formula & space group & system & method & remark & result \\
\hline
NbRhSn half-Heusler & - & electron carriers & r²SCAN+SOC & The undoped crystal's own electrons and holes change the coefficient by 10 μV/K or more up to 10¹⁸ per cm³ at 900 K, and the second set's often at heavier doping and lower temperature too. Those values hang on the gap, and on giving electrons and holes the same relaxation time. HSE06 gives these bands a gap of 1.28 eV & thermoelectric power (TEP) at 600 K with doping of 1e+18 per cubic centimetre -532 uV/K; thermoelectric power (TEP) at 600 K with doping of 1e+19 per cubic centimetre -336 uV/K; thermoelectric power (TEP) at 600 K with doping of 1e+20 per cubic centimetre -159 uV/K; thermoelectric power (TEP) at 600 K with doping of 1e+21 per cubic centimetre -56 uV/K \\
Na2LiAlH6 & Fm-3m & holes & HSE06+SOC & - & thermoelectric power (TEP) at 600 K with doping of 1e+18 per cubic centimetre 646 uV/K; thermoelectric power (TEP) at 600 K with doping of 1e+19 per cubic centimetre 449 uV/K; thermoelectric power (TEP) at 600 K with doping of 1e+20 per cubic centimetre 256 uV/K; thermoelectric power (TEP) at 600 K with doping of 1e+21 per cubic centimetre 97 uV/K \\
trigonal tellurium & P3$_1$21 & electron carriers & r²SCAN+SOC & The undoped crystal's own electrons and holes change the coefficient by 10 μV/K or more up to 10¹⁹ per cm³ at 600 K and up to 10²⁰ at 900 K, and the second set's often at heavier doping and lower temperature too. Those values, of which some even have their sign reversed, hang on the gap, and on giving electrons and holes the same relaxation time. r2SCAN usually makes a gap too narrow. HSE06 gives these bands a gap of 0.37 eV & thermoelectric power (TEP) at 600 K with doping of 1e+18 per cubic centimetre -74 uV/K; thermoelectric power (TEP) at 600 K with doping of 1e+19 per cubic centimetre -240 uV/K; thermoelectric power (TEP) at 600 K with doping of 1e+20 per cubic centimetre -201 uV/K; thermoelectric power (TEP) at 600 K with doping of 1e+21 per cubic centimetre -135 uV/K \\
cubic strontium fluoride & Fm$\bar{3}$m & electron carriers & HSE06+SOC & - & thermoelectric power (TEP) at 600 K with doping of 1e+18 per cubic centimetre -499 uV/K; thermoelectric power (TEP) at 600 K with doping of 1e+19 per cubic centimetre -303 uV/K; thermoelectric power (TEP) at 600 K with doping of 1e+20 per cubic centimetre -128 uV/K \\
Cu2SiSe3 & Cc & holes & HSE06+SOC & - & thermoelectric power (TEP) at 600 K with doping of 1e+18 per cubic centimetre 624 uV/K; thermoelectric power (TEP) at 600 K with doping of 1e+19 per cubic centimetre 428 uV/K; thermoelectric power (TEP) at 600 K with doping of 1e+20 per cubic centimetre 245 uV/K; thermoelectric power (TEP) at 600 K with doping of 1e+21 per cubic centimetre 103 uV/K \\
Mg2ZnWN4 & I-42m & electrons & HSE06+SOC & - & thermoelectric power (TEP) at 600 K with doping of 1e+18 per cubic centimetre -555 uV/K; thermoelectric power (TEP) at 600 K with doping of 1e+19 per cubic centimetre -358 uV/K; thermoelectric power (TEP) at 600 K with doping of 1e+20 per cubic centimetre -170 uV/K; thermoelectric power (TEP) at 600 K with doping of 1e+21 per cubic centimetre -46 uV/K \\
monoclinic SrZrGe$_2$O$_7$ & C2 & electron carriers & HSE06+SOC & - & thermoelectric power (TEP) at 600 K with doping of 1e+18 per cubic centimetre -490 uV/K; thermoelectric power (TEP) at 600 K with doping of 1e+19 per cubic centimetre -294 uV/K; thermoelectric power (TEP) at 600 K with doping of 1e+20 per cubic centimetre -122 uV/K \\
tetragonal CdSb$_2$ & I4$_1$22 & electron carriers & r²SCAN+SOC & The undoped crystal's own electrons and holes change the coefficient by 10 μV/K or more up to 10¹⁸ per cm³ at 300 K, up to 10¹⁹ at 600 K and up to 10¹⁹ at 900 K, and the second set's often at heavier doping and lower temperature too. Those values hang on the gap, and on giving electrons and holes the same relaxation time. r2SCAN usually makes a gap too narrow. HSE06 gives these bands a gap of 0.34 eV & thermoelectric power (TEP) at 600 K with doping of 1e+18 per cubic centimetre -96 uV/K; thermoelectric power (TEP) at 600 K with doping of 1e+19 per cubic centimetre -162 uV/K; thermoelectric power (TEP) at 600 K with doping of 1e+20 per cubic centimetre -75 uV/K \\